| Formula | Theory | Remark | Log10 of the forward rate constant in s⁻¹ (200 °C) | Log10 of the forward rate constant in s⁻¹ (300 °C) | Log10 of the forward rate constant in s⁻¹ (400 °C) | Log10 of the backward rate constant in s⁻¹ (300 °C, per site at unit coverages) |
|---|---|---|---|---|---|---|
| reaction RuCp(CO)2* → Ru(CO)2* + (Cp)* on Ru(0001) | harmonic transition-state theory on r2SCAN+rVV10//rev-vdW-DF2 | the same calculation in rev-vdW-DF2 missed its lab check on barriers; a much lower path may exist; DFT didn't follow the whole path | 0.1 | 2.5 | 4.2 | 0.4 |